DFT results

Formula; Space group; expt.; Method; Result
Sr4Mo3O10; I4/mmm; -; DFT-r2SCAN; "density 5.87 g/cm³; energy above competing phases -1 meV/atom; cohesive energy 5.77 eV/atom; states at Fermi level 0.17 per eV per atom"
SrIn2P2; P63/mmc, No. 194; -; DFT-r2SCAN; "density 4.77 g/cm³; energy above competing phases -72 meV/atom; cohesive energy 3.46 eV/atom"
TlInS2; R-3m; -; DFT-r2SCAN; "density 6.56 g/cm³; energy above competing phases -18 meV/atom; cohesive energy 3.30 eV/atom"
K4ZnAs2; R-3m, No. 166; -; r2SCAN+rVV10; "density 2.47 g/cm³; energy above competing phases -50 meV/atom; cohesive energy 2.21 eV/atom"
Hg3Bi4Sb2; C2/m; -; r2SCAN+rVV10; "density 10.11 g/cm³; energy above competing phases 64 meV/atom; cohesive energy 1.94 eV/atom; states at Fermi level 0.33 per eV per atom"
SrMg2Ga2N4; C2/m; SrMg2Ga2N4 (tetragonal, I4/m): density = 4.77 g/cm³ (173 K, calculated from X-ray cell); DFT-r2SCAN; "density 4.74 g/cm³; energy above competing phases -31 meV/atom; cohesive energy 4.17 eV/atom"
zinc-blende GeSi; F-43m; -; DFT-r2SCAN; "density 3.92 g/cm³; energy above competing phases 13 meV/atom; cohesive energy 4.26 eV/atom"
Mg3MnTe4; P-4m2, No. 115; -; DFT-r2SCAN; "density 3.99 g/cm³; energy above competing phases 3 meV/atom; cohesive energy 3.12 eV/atom"
BaSiO3 (barium metasilicate); P-1, No. 2; BaSiO3 (P212121): density = 4.4 g/cm³; DFT-r2SCAN; "density 4.37 g/cm³; energy above competing phases 28 meV/atom; cohesive energy 6.26 eV/atom"
Ni (nickel); Fm-3m, No. 225; density = 8.9 g/cm³ (cubic, 293 K), cohesive energy = 4.47 eV per atom (heat of sublimation); DFT-r2SCAN; "density 9.27 g/cm³; energy above competing phases 0 meV/atom; cohesive energy 4.65 eV/atom; states at Fermi level 1.18 per eV per atom"
NaCdAs; Pnma, No. 62; -; r2SCAN+rVV10; "density 5.25 g/cm³; energy above competing phases -114 meV/atom; cohesive energy 2.34 eV/atom"
Ge3SbTe6; P21/m, No. 11; -; r2SCAN+D4; "density 6.01 g/cm³; energy above competing phases 102 meV/atom; states at Fermi level 0.24 per eV per atom"
CsNa2Sb; Pmmn; -; r2SCAN+rVV10; "density 3.28 g/cm³; energy above competing phases 5 meV/atom; cohesive energy 2.02 eV/atom"
Fe5Si; P-3m1, No. 164; -; DFT-r2SCAN; "density 7.42 g/cm³; energy above competing phases 1 meV/atom; cohesive energy 4.82 eV/atom; states at Fermi level 0.64 per eV per atom"
K2Ag2HfTe4; C222; -; r2SCAN+rVV10; "density 5.50 g/cm³; energy above competing phases 16 meV/atom; cohesive energy 3.60 eV/atom"
ScCoAl; Amm2, No. 38; -; DFT-r2SCAN; "density 4.66 g/cm³; energy above competing phases 37 meV/atom; cohesive energy 4.56 eV/atom; states at Fermi level 0.58 per eV per atom"